Simulation summary

| compound | symmetry | functional | volume [A^3/atom] |
|---|---|---|---|
| TlLuTe2 | R-3m | r²SCAN+rVV10 | 33 |